Relaxed structures from a DFT study of these cases:
- an As vacancy with added 2 H near the interface of Al2O3 on As-terminated In0.5Ga0.5As(001)
- an As vacancy near the interface of Al2O3 on As-terminated In0.5Ga0.5As(001)

They can include metastable forms and reference structures, such as a clean host or a free molecule. Learned potentials proposed many of the starting structures, and made any amorphous part.

A periodic cell (Al58As55Ga24H6In24O81, charge +1), relaxed in r2SCAN:
248
Lattice="11.849 0 0 0 11.7451 0 -0.5169 -0.4714 31.2563" pbc="T T T"
As 0.911 0.745 0.231
As 7.945 2.069 0.241
As 4.15 4.738 0.236
As 8.116 7.764 0.258
As 10.686 4.914 0.422
H 5.264 5.762 0.392
As 0.713 6.575 0.522
As 9.603 9.724 0.638
As 3.465 9.38 0.651
In 11.818 2.8 1.548
In 5.798 8.758 1.555
Ga 2.654 11.506 1.605
In 5.736 2.976 1.704
Ga 8.532 0.035 1.753
Ga 2.645 5.767 1.928
Ga 9.017 5.995 1.872
In 11.699 8.673 1.904
As 4.106 1.348 3.019
As 10.095 1.44 3.101
As 7.405 4.464 3.114
As 4.203 7.245 3.198
As 7.255 10.217 3.21
As 1.423 4.16 3.296
As 1.41 10.19 3.321
As 10.144 7.341 3.527
In 5.666 -0.028 4.641
Ga 8.706 2.885 4.575
In 11.603 -0.051 4.666
Ga 2.853 2.781 4.677
In 5.738 5.774 4.695
Ga 2.824 8.697 4.685
In 11.733 5.696 4.776
Ga 8.661 8.817 4.769
As 1.42 1.372 6.14
As 7.33 1.425 6.076
As 4.17 4.27 6.156
As 10.029 4.293 6.162
As 1.462 7.245 6.166
As 7.294 7.299 6.166
As 4.136 10.216 6.154
As 10.047 10.26 6.194
Ga 2.766 -0.082 7.615
Ga 8.683 -0.01 7.595
In 5.766 2.843 7.627
In 11.674 2.856 7.616
Ga 2.807 5.77 7.595
Ga 8.683 5.827 7.593
In 11.675 8.737 7.592
In 5.73 8.771 7.655
As 4.141 1.388 9.088
As 10.047 1.416 9.087
As 1.416 4.356 9.078
As 7.313 4.377 9.074
As 4.133 7.245 9.071
As 10.05 7.296 9.066
As 1.405 10.212 9.084
As 7.354 10.264 9.084
In 11.662 -0.048 10.541
Ga 2.777 2.88 10.524
Ga 8.682 2.917 10.504
In 11.648 5.831 10.527
Ga 2.77 8.714 10.508
Ga 8.714 8.794 10.546
In 5.77 -0.034 10.568
In 5.704 5.807 10.578
As 4.207 10.131 11.938
As 1.394 1.459 11.995
As 7.314 1.525 12.029
As 10.041 4.349 11.977
As 1.361 7.319 12.008
As 7.314 7.317 11.988
As 4.112 4.32 12.062
As 10.086 10.261 12.052
Ga 2.868 -0.072 13.255
Ga 8.73 0.084 13.43
Ga 2.662 5.787 13.437
Ga 8.669 5.832 13.393
In 11.616 2.929 13.488
In 5.726 2.924 13.62
In 5.768 8.743 13.555
In -0.175 8.792 13.558
As 1.579 10.332 14.838
As 4.056 1.309 14.881
As 4.048 7.204 14.893
As 9.966 7.269 14.893
As 7.407 10.385 14.866
As 1.308 4.399 15.028
As 7.364 4.488 15.028
As 10.093 1.463 15.055
Ga 2.01 2.154 16.115
Ga 2.94 8.879 16.314
Ga 8.869 8.988 16.296
In 5.639 -0.132 16.39
In 0.044 0.02 16.433
Ga 8.729 3.012 16.47
H 3.311 4.089 16.547
In 5.647 5.885 16.495
In 11.508 5.887 16.481
As 4.46 3.65 17.461
As 0.813 8.077 17.474
As 6.699 8.079 17.516
H 8.419 0.413 17.746
As 7.321 1.456 17.762
As 4.77 9.628 17.914
As 10.813 9.711 17.877
As 10.057 4.502 18.238
H 1.938 0.104 18.676
H 1.12 7.815 18.935
Al 3.057 3.902 19.36
O 9.599 -0.28 19.72
O 1.448 4.591 19.718
O 0.056 1.839 19.832
Al -0.103 3.642 19.83
O 6.92 5.852 19.79
Al 6.959 7.793 19.91
Al 1.624 0.865 20.031
Al 8.681 5.665 19.965
Al 7.451 1.721 20.214
O 6.974 9.547 20.24
O 2.813 2.331 20.261
O 4.487 0.232 20.358
O 8.82 7.439 20.379
Al 10.428 1.005 20.462
O 9.15 2.293 20.488
O 3.857 5.075 20.514
Al 8.342 10.633 20.521
Al 5.631 10.729 20.621
O 6.003 2.719 20.679
Al 4.433 1.834 20.819
Al 5.501 5.69 20.832
O 7.118 0.123 20.916
Al 2.157 5.768 21.002
O 5.47 7.45 21.059
O 1.164 -0.122 21.384
O 2.66 7.441 21.388
O 11.205 3.74 21.567
O 8.783 4.911 21.596
O 0.399 6.319 21.561
Al 9.871 8.197 21.659
O -0.278 8.832 21.831
O 9.166 9.83 21.864
Al 9.345 3.259 21.994
Al 4.164 8.241 22.01
O 4.753 9.951 22.028
O 10.512 0.717 22.252
Al 6.129 3.278 22.434
O 6.251 5.07 22.362
Al 1.105 7.781 22.366
Al 0.672 10.339 22.393
O 4.306 2.628 22.474
O 2.008 4.735 22.489
O 7.762 2.499 22.575
Al 0.191 4.928 22.602
Al 7.932 5.843 22.911
Al 2.732 3.263 22.991
O 9.294 7.115 22.977
O 1.957 9.323 23.024
Al 9.74 10.807 23.21
Al 11.426 1.811 23.321
O 1.252 2.428 23.387
Al 4.788 10.917 23.577
O 5.878 0.716 23.695
O 10.087 2.952 23.657
O 4.117 7.649 23.717
O 11.407 10.668 23.814
O 8.47 -0.017 23.984
Al 7.468 1.438 23.977
O 3.541 0.461 24.143
O 1.248 7.226 24.066
O 7.097 7.017 24.2
O 6.089 3.105 24.277
O -0.396 5.106 24.293
O 8.302 4.792 24.371
O 6.141 9.987 24.38
Al 4.647 1.867 24.481
O 9.056 9.398 24.516
Al 8.812 7.674 24.611
Al 2.593 8.499 24.561
O 3.268 3.272 24.709
Al 5.414 7.139 24.788
Al 9.955 4.248 24.888
O 3.77 9.906 24.852
O -0.066 1.328 25.009
Al 7.727 10.415 24.966
Al 6.68 4.556 25.111
Al 1.467 2.308 25.289
O 5.137 5.438 25.287
Al 0.813 6.034 25.31
Al -0.152 -0.365 25.401
Al 3.019 -0.365 25.688
O 7.891 1.619 25.779
Al 3.637 4.594 25.883
O 2.465 5.833 25.947
O 9.572 6.905 25.939
O 1.348 10.683 25.933
Al 5.331 9.802 25.998
O 2.458 1.238 26.308
O 4.953 1.904 26.282
O 0.947 3.618 26.284
O 5.346 8.043 26.318
O 2.23 8.372 26.316
O 9.855 3.402 26.432
O 10.293 -0.036 26.475
Al 9.524 1.606 26.584
O 7.12 10.22 26.601
Al 6.568 2.256 26.782
O 6.817 4.022 26.757
O 0.288 6.655 26.884
O 4.418 11.054 26.886
Al 10.58 7.485 27.237
O 11.141 9.188 27.254
Al 1.133 9.492 27.34
O 3.518 3.8 27.491
Al 2.124 6.917 27.486
Al 3.493 1.98 27.569
Al 1.087 3.61 28.02
Al 10.616 10.756 27.992
Al 5.203 7.562 28.053
O 3.831 6.462 28.237
Al 9.686 3.651 28.285
O 8.409 8.405 28.35
Al 7.691 9.961 28.268
O 9.378 1.874 28.353
O 6.904 1.951 28.439
Al 6.755 4.787 28.356
O 6.586 6.523 28.434
O 0.454 11.071 28.374
O 1.85 2.08 28.634
O 11.334 4.043 28.713
O 1.664 5.246 28.722
O 1.766 8.386 28.661
O 9.048 11.057 28.733
Al 4.748 11.158 28.658
O 8.463 4.852 28.761
O 10.336 6.701 28.834
O 4.691 9.098 28.786
O 4.456 1.279 28.92
Al 3.615 4.845 29.011
O 6.543 11.106 29.028
Al 8.439 6.81 29.101
Al 8.007 0.747 29.224
O 5.43 4.036 29.232
O 2.96 10.986 29.168
Al 1.537 0.404 29.354
Al -0.122 5.669 29.408
Al 3.045 9.226 29.586
Al 5.678 2.296 29.715
H 9.526 9.445 30.47

A periodic cell (Al58As55Ga24H6In24O81, charge -1), relaxed in r2SCAN:
248
Lattice="11.849 0 0 0 11.7451 0 -0.5169 -0.4714 31.2563" pbc="T T T"
As 0.931 0.752 0.204
As 7.944 2.079 0.221
As 4.138 4.723 0.2
As 8.112 7.75 0.247
As 10.64 4.842 0.395
H 5.244 5.748 0.401
As 0.663 6.509 0.484
As 3.457 9.364 0.626
As 9.591 9.713 0.637
In 11.794 2.761 1.559
In 5.776 8.728 1.56
Ga 2.637 11.48 1.601
Ga 8.51 0.017 1.744
In 5.715 2.952 1.678
Ga 2.613 5.725 1.896
Ga 8.996 5.95 1.855
In 11.684 8.619 1.881
As 4.09 1.32 3.013
As 10.069 1.398 3.113
As 7.373 4.43 3.115
As 4.165 7.202 3.189
As 7.235 10.189 3.209
As 1.401 4.13 3.294
As 1.378 10.149 3.307
As 10.121 7.299 3.514
In 5.634 -0.069 4.648
Ga 8.672 2.843 4.587
Ga 2.825 2.741 4.681
In 5.694 5.728 4.703
Ga 2.787 8.653 4.687
In 11.567 11.633 4.684
In 11.7 5.653 4.784
Ga 8.631 8.763 4.772
As 1.391 1.325 6.138
As 7.296 1.377 6.089
As 4.14 4.218 6.176
As 9.999 4.244 6.171
As 1.426 7.199 6.178
As 7.258 7.247 6.171
As 4.102 10.168 6.156
As 10.008 10.194 6.213
Ga 8.634 -0.077 7.622
In 11.64 2.797 7.635
Ga 2.761 5.716 7.623
Ga 8.642 5.768 7.616
In 11.632 8.668 7.634
Ga 2.73 11.614 7.631
In 5.73 2.781 7.664
In 5.691 8.718 7.672
As 4.109 1.317 9.12
As 10.015 1.341 9.09
As 1.372 4.295 9.104
As 7.291 4.307 9.104
As 4.092 7.195 9.086
As 10.002 7.22 9.103
As 1.363 10.166 9.094
As 7.293 10.207 9.121
Ga 8.661 2.824 10.544
Ga 2.721 8.668 10.533
In 11.607 -0.122 10.583
Ga 2.737 2.811 10.561
In 5.66 5.741 10.594
In 11.58 5.735 10.59
Ga 8.658 8.728 10.591
In 5.707 -0.112 10.657
As 1.343 1.384 12.022
As 7.255 7.239 12.017
As 1.29 7.288 11.999
As 4.111 10.071 12.023
As 7.31 1.43 12.076
As 10.03 4.195 12.051
As 4.083 4.251 12.075
As 10.03 10.19 12.09
Ga 2.718 -0.162 13.375
Ga 8.606 5.697 13.393
Ga 2.622 5.775 13.394
Ga 8.735 0.022 13.55
In 5.713 2.834 13.642
In 11.614 2.769 13.638
In -0.221 8.748 13.622
In 5.707 8.667 13.612
As 9.905 7.139 14.843
As 4.025 1.242 14.884
As 3.956 7.134 14.913
As 7.351 10.289 14.916
As 1.327 4.397 14.98
As 1.36 10.357 15.004
As 7.288 4.425 15.074
As 10.15 1.284 15.24
Ga 2.637 2.742 16.285
Ga 8.682 8.719 16.31
Ga 2.79 8.831 16.298
In 5.568 -0.213 16.439
Ga 8.691 2.908 16.467
In 11.458 5.783 16.454
In 5.425 5.692 16.567
In -0.089 -0.215 17.025
H 1.48 1.967 17.037
As 0.668 7.931 17.528
As 6.489 7.932 17.512
H 8.39 0.305 17.719
As 4.494 3.481 17.669
As 7.293 1.352 17.78
As 10.473 9.315 17.937
As 4.607 9.542 17.904
As 10.018 4.46 18.244
H 2.628 0.816 18.962
H 0.981 7.576 18.968
Al 1.156 0.48 19.412
Al 3.088 3.985 19.458
O 9.623 -0.238 19.692
O 1.454 4.666 19.72
O 0.023 1.89 19.783
Al -0.068 3.674 19.814
O 6.916 5.872 19.802
Al 6.95 7.832 19.891
Al 8.67 5.679 19.957
Al 7.492 1.724 20.211
O 6.983 9.611 20.151
O 4.659 0.353 20.31
O 8.77 7.456 20.405
Al 10.454 1.024 20.467
O 9.17 2.315 20.494
O 3.873 5.284 20.484
Al 8.386 10.65 20.475
O 6.127 2.801 20.7
Al 5.712 10.817 20.664
Al 4.53 1.944 20.784
O 2.961 2.751 20.757
Al 5.525 5.756 20.864
O 0.782 11.353 20.9
O 7.213 0.144 20.998
Al 2.173 5.856 21.009
O 5.522 7.521 21.105
O 2.654 7.54 21.396
O 11.244 3.756 21.564
O 8.811 4.932 21.591
O 0.427 6.343 21.584
Al 9.836 8.221 21.654
O -0.324 8.791 21.846
O 9.168 9.872 21.859
Al 9.385 3.283 21.991
Al 4.178 8.314 21.992
O 4.773 10.031 22.016
O 10.517 0.786 22.262
Al 0.586 10.327 22.251
O 6.289 5.117 22.393
Al 1.097 7.817 22.379
Al 6.229 3.315 22.459
O 2.081 4.794 22.494
O 7.836 2.523 22.628
O 4.522 2.589 22.579
Al 2.786 3.188 22.577
Al 0.272 4.924 22.596
Al 7.968 5.87 22.901
O 9.279 7.154 22.985
O 1.911 9.42 22.99
O 1.312 2.449 23.239
Al 9.753 10.897 23.172
Al -0.371 1.895 23.272
Al 4.824 10.972 23.578
O 10.143 3.01 23.66
O 4.117 7.724 23.701
O 5.939 0.71 23.817
O 11.423 10.725 23.752
O 8.5 0.022 24.014
Al 7.506 1.489 24.029
O 3.56 0.511 24.099
O 1.267 7.304 24.083
O 6.205 3.144 24.333
O -0.347 5.156 24.279
O 7.102 7.01 24.256
Al 4.666 1.948 24.415
O 8.365 4.848 24.369
O 6.153 9.958 24.351
Al 2.586 8.59 24.528
O 9.064 9.418 24.525
O 3.263 3.291 24.61
Al 8.815 7.699 24.624
Al 5.399 7.179 24.775
O 3.784 9.969 24.831
O 0.047 1.403 24.936
Al 10.009 4.3 24.877
Al 7.729 10.435 24.933
Al 1.603 2.406 25.147
Al 6.724 4.662 25.092
O 5.134 5.47 25.25
Al -0.091 -0.276 25.322
Al 0.865 6.062 25.295
Al 3.04 -0.293 25.649
O 7.945 1.666 25.815
Al 3.63 4.602 25.785
O 2.52 5.902 25.931
O 9.599 6.944 25.949
O 1.373 10.737 25.901
Al 5.337 9.839 25.975
O 1.02 3.684 26.203
O 2.484 1.301 26.267
O 4.97 1.976 26.255
O 5.34 8.084 26.312
O 2.262 8.442 26.298
O 10.383 0.06 26.444
O 9.906 3.462 26.432
Al 9.571 1.673 26.586
O 7.122 10.259 26.575
Al 6.589 2.352 26.732
O 6.856 4.116 26.743
O 0.335 6.693 26.88
O 4.431 11.102 26.865
Al 10.63 7.535 27.214
O 11.172 9.239 27.237
Al 1.164 9.554 27.312
O 3.533 3.855 27.444
Al 2.183 6.985 27.448
Al 3.531 2.034 27.512
Al 1.135 3.654 27.944
Al 10.66 10.823 27.943
Al 5.234 7.62 28.046
O 3.861 6.53 28.248
Al 7.715 10.026 28.232
Al 9.723 3.716 28.28
Al 6.784 4.848 28.342
O 9.413 1.939 28.359
O 6.927 2.037 28.404
O 6.618 6.583 28.421
O 8.421 8.471 28.367
O 0.497 11.116 28.357
O 1.873 2.129 28.599
O 1.8 8.445 28.638
Al 4.776 11.219 28.628
O -0.464 4.105 28.664
O 1.711 5.29 28.687
O 9.079 11.125 28.671
O 8.495 4.917 28.751
O 10.375 6.76 28.815
O 4.728 9.159 28.783
O 4.479 1.337 28.885
Al 3.638 4.891 28.962
O 6.575 11.18 28.993
Al 8.469 6.863 29.079
Al 8.029 0.816 29.176
O 5.448 4.101 29.212
O 3 11.042 29.177
Al 1.573 0.46 29.327
Al -0.05 5.732 29.325
Al 3.077 9.278 29.571
Al 5.696 2.354 29.676
H 9.494 9.457 30.465

A periodic cell (Al58As55Ga24H6In24O81, charge +1), relaxed in r2SCAN:
248
Lattice="11.849 0 0 0 11.7451 0 -0.5169 -0.4714 31.2563" pbc="T T T"
As 0.919 0.745 0.239
As 7.95 2.068 0.244
As 4.158 4.741 0.24
As 8.123 7.763 0.265
As 10.694 4.915 0.43
H 5.271 5.766 0.393
As 0.72 6.575 0.523
As 9.61 9.724 0.643
As 3.474 9.383 0.658
In -0.02 2.801 1.555
In 5.808 8.759 1.56
Ga 2.663 11.51 1.611
In 5.745 2.98 1.705
Ga 8.539 0.036 1.757
Ga 2.653 5.771 1.93
Ga 9.025 5.996 1.879
In 11.709 8.675 1.905
As 4.117 1.354 3.024
As 10.103 1.439 3.107
As 7.414 4.465 3.122
As 4.211 7.247 3.204
As 7.265 10.218 3.217
As 1.435 4.164 3.302
As 1.417 10.192 3.326
As 10.156 7.344 3.532
In 5.676 -0.024 4.644
Ga 8.718 2.885 4.581
In 11.61 -0.052 4.675
Ga 2.868 2.788 4.682
In 5.746 5.775 4.701
Ga 2.833 8.701 4.69
In 11.744 5.699 4.78
Ga 8.671 8.818 4.775
As 1.434 1.377 6.139
As 7.341 1.426 6.083
As 4.184 4.275 6.172
As 10.041 4.295 6.167
As 1.473 7.249 6.173
As 7.305 7.298 6.172
As 4.148 10.221 6.158
As 10.054 10.258 6.207
Ga 2.779 -0.071 7.614
Ga 8.687 -0.011 7.605
In 5.787 2.847 7.639
In 11.692 2.859 7.616
Ga 2.817 5.78 7.607
Ga 8.694 5.827 7.597
In 11.686 8.735 7.603
In 5.742 8.775 7.657
As 4.158 1.393 9.095
As 10.064 1.415 9.083
As 1.426 4.361 9.085
As 7.341 4.374 9.091
As 4.145 7.259 9.083
As 10.056 7.292 9.077
As 1.417 10.226 9.08
As 7.354 10.264 9.102
In 11.664 -0.052 10.54
Ga 2.805 2.899 10.525
Ga 8.719 2.91 10.518
In 11.638 5.812 10.539
Ga 2.783 8.744 10.507
In 5.764 -0.038 10.592
In 5.722 5.811 10.575
Ga 8.716 8.788 10.557
As 1.401 1.468 11.976
As 7.344 1.514 12.029
As 10.079 4.309 12.027
As 1.359 7.34 11.973
As 7.323 7.311 12.003
As 4.186 10.154 11.987
As 4.141 4.33 12.068
As 10.097 10.255 12.06
Ga 2.833 -0.025 13.287
Ga 8.741 0.071 13.442
Ga 8.674 5.799 13.395
Ga 2.691 5.853 13.386
In -0.13 2.919 13.545
In 5.772 2.916 13.614
In -0.164 8.775 13.555
In 5.78 8.753 13.565
As 4.089 1.327 14.87
As 4.03 7.245 14.882
As 9.977 7.23 14.884
As 1.541 10.369 14.886
As 7.42 10.374 14.892
As 1.388 4.489 14.985
As 7.353 4.502 15.048
As 10.102 1.501 15.08
Ga 2.716 2.84 16.258
Ga 8.756 8.841 16.308
Ga 2.908 8.894 16.334
In 11.488 11.401 16.332
In 5.642 -0.129 16.403
Ga 8.694 3.028 16.52
In 5.512 5.807 16.49
In 11.522 5.85 16.482
H 1.613 2.093 17.118
As 0.791 8.02 17.509
As 6.612 8.004 17.517
As 4.583 3.62 17.61
H 8.451 0.388 17.732
As 7.336 1.419 17.785
As 10.682 9.514 17.949
As 4.743 9.625 17.909
As 10.055 4.493 18.246
H 1.884 0.072 18.654
H 1.099 7.759 18.969
Al 3.051 3.901 19.349
O 1.442 4.592 19.726
O 9.616 11.444 19.731
O 0.045 1.832 19.83
Al -0.097 3.63 19.836
O 6.918 5.851 19.801
Al 6.948 7.787 19.914
Al 1.612 0.857 20.006
Al 8.676 5.663 19.973
Al 7.461 1.706 20.234
O 6.972 9.549 20.219
O 4.523 0.247 20.329
O 2.794 2.319 20.251
O 8.815 7.438 20.384
Al 10.434 0.991 20.474
O 9.156 2.279 20.5
O 3.843 5.08 20.529
Al 8.35 10.62 20.528
Al 5.647 10.741 20.641
O 6.037 2.712 20.698
Al 4.442 1.86 20.766
Al 5.493 5.681 20.836
O 7.14 0.111 20.95
Al 2.156 5.762 21.012
O 5.466 7.448 21.064
O 1.154 -0.13 21.366
O 2.654 7.441 21.393
O 11.206 3.734 21.571
O 8.785 4.904 21.599
O 0.395 6.317 21.571
Al 9.87 8.187 21.667
O -0.28 8.829 21.833
O 9.16 9.816 21.877
Al 9.349 3.253 22.003
Al 4.159 8.242 22.012
O 4.753 9.957 22.03
O 10.513 0.706 22.264
Al 6.132 3.267 22.44
O 6.251 5.064 22.367
Al 1.102 7.779 22.372
Al 0.672 10.339 22.39
O 4.308 2.625 22.452
O 2.002 4.728 22.5
O 7.773 2.497 22.598
Al 0.189 4.921 22.607
Al 7.929 5.834 22.914
Al 2.735 3.249 22.978
O 9.293 7.104 22.983
O 1.957 9.324 23.026
Al 9.743 10.8 23.217
Al 11.429 1.804 23.327
O 1.256 2.415 23.387
Al 4.789 10.916 23.584
O 5.881 0.71 23.707
O 10.097 2.949 23.663
O 4.116 7.65 23.719
O 11.411 10.66 23.819
O 8.473 -0.028 23.996
Al 7.473 1.427 23.985
O 3.541 0.458 24.148
O 1.247 7.229 24.074
O 7.096 7.009 24.207
O 6.082 3.103 24.282
O -0.396 5.105 24.299
O 8.302 4.787 24.376
O 6.141 9.979 24.383
Al 4.648 1.863 24.485
O 9.058 9.386 24.526
Al 8.812 7.662 24.617
Al 2.592 8.499 24.564
O 3.269 3.264 24.703
Al 5.412 7.135 24.791
Al 9.957 4.246 24.893
O 3.771 9.904 24.857
O -0.062 1.323 25.015
Al 7.728 10.402 24.972
Al 6.678 4.554 25.111
Al 1.473 2.303 25.287
O 5.134 5.434 25.29
Al 0.815 6.032 25.313
Al -0.149 -0.37 25.405
Al 3.021 -0.368 25.693
O 7.894 1.615 25.785
Al 3.635 4.587 25.879
O 2.466 5.83 25.949
O 9.573 6.896 25.947
O 1.35 10.68 25.941
Al 5.331 9.798 26.003
O 2.46 1.235 26.312
O 4.955 1.9 26.287
O 0.952 3.613 26.285
O 5.345 8.038 26.322
O 2.233 8.37 26.322
O 9.858 3.398 26.437
O 10.297 -0.041 26.48
Al 9.529 1.602 26.587
O 7.12 10.213 26.607
Al 6.57 2.255 26.783
O 6.818 4.02 26.759
O 0.292 6.651 26.891
O 4.419 11.05 26.891
Al 10.583 7.48 27.242
O 11.143 9.183 27.26
Al 1.136 9.488 27.347
O 3.52 3.796 27.491
Al 2.129 6.914 27.488
Al 3.497 1.977 27.572
Al 1.09 3.604 28.021
Al 10.618 10.752 27.996
Al 5.205 7.558 28.057
O 3.833 6.46 28.242
Al 9.688 3.647 28.287
Al 7.691 9.958 28.273
O 6.907 1.949 28.442
O 9.381 1.87 28.357
Al 6.757 4.783 28.358
O 6.589 6.52 28.439
O 8.41 8.402 28.358
O 0.455 11.066 28.383
O 1.852 2.077 28.638
O 11.337 4.04 28.716
O 1.668 5.239 28.726
O 1.77 8.382 28.667
O 9.05 11.053 28.737
Al 4.75 11.155 28.662
O 8.465 4.847 28.766
O 10.338 6.697 28.838
O 4.695 9.095 28.792
O 4.458 1.276 28.925
Al 3.616 4.841 29.011
O 6.546 11.105 29.033
Al 8.441 6.806 29.105
Al 8.01 0.745 29.225
O 5.431 4.032 29.234
O 2.963 10.983 29.174
Al 1.54 0.401 29.358
Al -0.117 5.665 29.408
Al 3.049 9.223 29.591
Al 5.681 2.293 29.717
H 9.529 9.445 30.473

A periodic cell (Al58As55Ga24H6In24O81, charge +1), relaxed in r2SCAN:
248
Lattice="11.849 0 0 0 11.7451 0 -0.5169 -0.4714 31.2563" pbc="T T T"
As 0.941 0.762 0.229
As 7.93 2.07 0.24
As 4.142 4.722 0.21
As 8.125 7.763 0.255
As 10.679 4.885 0.406
H 5.253 5.748 0.374
As 0.703 6.549 0.497
As 3.487 9.388 0.641
As 9.61 9.725 0.64
In -0.027 2.794 1.563
In 5.809 8.75 1.563
Ga 2.669 11.506 1.609
In 5.732 2.976 1.706
Ga 8.532 0.031 1.76
Ga 2.643 5.748 1.915
Ga 9.024 5.982 1.865
In 11.71 8.655 1.893
As 4.116 1.343 3.037
As 10.099 1.429 3.114
As 7.408 4.458 3.123
As 4.202 7.229 3.196
As 7.265 10.206 3.226
As 1.428 4.154 3.311
As 1.416 10.178 3.318
As 10.154 7.329 3.525
Ga 8.712 2.876 4.588
In 11.611 -0.069 4.678
In 5.676 -0.038 4.659
Ga 2.86 2.771 4.696
In 5.739 5.764 4.707
Ga 2.829 8.684 4.69
In 11.739 5.691 4.792
Ga 8.674 8.8 4.784
As 7.343 1.412 6.098
As 1.43 1.353 6.161
As 4.182 4.255 6.185
As 10.039 4.281 6.181
As 1.473 7.234 6.188
As 7.305 7.28 6.186
As 4.146 10.199 6.169
As 10.062 10.242 6.218
Ga 2.78 -0.103 7.642
Ga 8.696 -0.025 7.621
In 11.685 2.842 7.637
Ga 2.812 5.754 7.624
Ga 8.693 5.809 7.621
In 11.69 8.722 7.626
In 5.782 2.823 7.659
In 5.74 8.754 7.675
As 4.16 1.361 9.125
As 10.063 1.403 9.118
As 1.421 4.338 9.114
As 7.335 4.351 9.116
As 4.147 7.225 9.101
As 10.063 7.275 9.1
As 1.428 10.189 9.126
As 7.367 10.242 9.11
In -0.166 -0.058 10.57
In 5.786 -0.07 10.613
Ga 2.791 2.858 10.556
Ga 8.711 2.9 10.559
In 5.713 5.779 10.609
In 11.647 5.806 10.577
Ga 2.788 8.681 10.557
Ga 8.728 8.776 10.579
As 1.414 1.442 12.032
As 7.324 7.289 12.023
As 4.232 10.087 12
As 7.342 1.488 12.07
As 4.12 4.302 12.103
As 10.063 4.325 12.064
As 1.375 7.282 12.064
As 10.11 10.242 12.078
Ga 2.867 -0.112 13.289
Ga 8.781 0.068 13.477
Ga 2.666 5.749 13.509
Ga 8.662 5.821 13.455
In -0.159 2.924 13.572
In 5.735 2.882 13.637
In 5.785 8.675 13.627
In -0.158 8.781 13.596
As 4.064 1.273 14.897
As 9.992 7.252 14.941
As 1.578 10.323 14.883
As 7.454 10.326 14.887
As 4.048 7.139 14.998
As 10.164 1.435 15.091
As 7.329 4.453 15.086
As 1.391 4.348 15.156
In 5.685 -0.162 16.355
Ga 2.331 2.3 16.415
Ga 8.764 2.985 16.444
Ga 2.907 8.853 16.359
Ga 8.936 8.99 16.353
In 0.268 0.212 16.51
In 11.552 5.88 16.518
In 5.522 5.667 16.627
As 6.653 7.994 17.518
As 0.805 8.093 17.543
H 8.497 0.351 17.657
As 7.396 1.387 17.707
As 4.369 3.237 17.782
As 4.799 9.628 17.936
As 10.874 9.792 17.912
As 10.005 4.522 18.225
H 2.319 0.264 19.042
H 1.136 7.829 18.998
Al 2.918 3.961 19.409
H 3.692 0.189 19.626
O 9.526 -0.241 19.748
O 1.343 4.667 19.731
O 0.009 1.866 19.849
Al -0.192 3.689 19.83
O 6.879 5.862 19.817
Al 6.938 7.786 19.91
Al 8.641 5.663 19.976
O 4.517 0.408 20.144
Al 7.511 1.704 20.127
Al 1.541 1.007 20.237
O 6.971 9.532 20.247
O 8.795 7.438 20.39
Al 10.395 1.009 20.495
Al 4.515 2.161 20.509
O 9.16 2.315 20.495
O 3.792 5.155 20.498
Al 5.606 10.708 20.482
O 2.663 2.457 20.616
O 6.181 2.792 20.628
Al 8.299 10.642 20.552
O 7.02 0.132 20.84
Al 5.456 5.722 20.862
Al 2.1 5.832 21.027
O 5.433 7.487 21.067
O 2.608 7.504 21.392
O 1.093 -0.106 21.455
O 11.167 3.773 21.566
O 8.757 4.915 21.602
O 0.363 6.348 21.605
Al 9.838 8.206 21.667
O -0.321 8.854 21.874
O 9.133 9.845 21.885
O 4.672 10.059 21.923
Al 9.336 3.272 22.015
Al 4.122 8.3 21.987
O 10.48 0.721 22.272
O 4.423 2.679 22.333
Al 6.184 3.283 22.41
O 6.239 5.092 22.372
Al 1.063 7.804 22.408
O 1.998 4.732 22.463
Al 0.615 10.346 22.453
O 7.794 2.493 22.617
Al 0.191 4.921 22.613
Al 2.733 3.168 22.712
Al 7.92 5.859 22.912
O 9.277 7.127 22.985
O 1.917 9.347 23.052
Al 11.413 1.813 23.327
O 1.235 2.426 23.287
Al 9.709 10.796 23.255
Al 4.777 10.955 23.54
O 5.874 0.719 23.716
O 10.096 2.966 23.669
O 4.107 7.699 23.69
O 11.373 10.692 23.865
O 8.438 -0.012 24
Al 7.454 1.457 24.011
O 3.521 0.499 24.08
O 1.244 7.232 24.093
O 7.086 7.028 24.207
O 6.102 3.109 24.267
O 11.441 5.122 24.293
O 6.108 9.969 24.326
Al 4.639 1.901 24.444
O 8.301 4.809 24.369
O 9.028 9.404 24.522
O 3.256 3.266 24.565
Al 8.798 7.677 24.621
Al 2.581 8.516 24.566
Al 5.392 7.15 24.763
O 3.75 9.948 24.817
Al 9.951 4.263 24.892
Al 7.678 10.41 24.943
O -0.016 1.373 25
Al 6.67 4.575 25.089
Al 1.527 2.375 25.181
O 5.119 5.442 25.235
Al 0.832 5.995 25.321
Al -0.136 -0.301 25.426
Al 3.009 -0.318 25.648
O 7.882 1.637 25.802
Al 3.612 4.582 25.787
O 2.505 5.88 25.927
O 9.574 6.92 25.945
O 1.355 10.723 25.942
Al 5.291 9.816 25.963
O 2.464 1.294 26.248
O 1 3.701 26.195
O 4.943 1.939 26.251
O 5.311 8.057 26.291
O 2.239 8.415 26.321
O 9.857 3.422 26.44
O 10.306 0.019 26.484
Al 9.507 1.638 26.61
O 7.074 10.224 26.574
O 6.808 4.056 26.741
Al 6.55 2.293 26.778
O 0.308 6.661 26.886
O 4.4 11.088 26.851
Al 10.603 7.503 27.222
O 11.144 9.213 27.246
Al 1.138 9.529 27.345
O 3.511 3.826 27.43
Al 3.488 2.009 27.528
Al 2.147 6.952 27.469
Al 1.101 3.644 27.95
Al 5.203 7.592 28.033
Al 10.606 10.778 27.987
O 3.834 6.5 28.241
Al 7.667 9.992 28.242
Al 9.687 3.684 28.297
Al 6.75 4.819 28.339
O 9.365 1.91 28.375
O 6.889 1.994 28.438
O 6.587 6.555 28.412
O 8.391 8.443 28.35
O 0.443 11.096 28.375
O 1.835 2.105 28.578
Al 4.735 11.19 28.624
O 11.351 4.079 28.662
O 1.684 5.261 28.69
O 1.767 8.411 28.66
O 9.028 11.088 28.704
O 8.459 4.886 28.752
O 10.342 6.731 28.82
O 4.693 9.135 28.758
O 4.44 1.311 28.889
Al 3.616 4.864 28.966
O 6.529 11.148 28.997
Al 8.439 6.842 29.083
O 2.954 11.01 29.148
Al 7.986 0.776 29.217
O 5.413 4.069 29.202
Al 1.536 0.437 29.335
Al -0.095 5.701 29.362
Al 3.053 9.251 29.576
Al 5.651 2.328 29.706
H 9.519 9.459 30.468
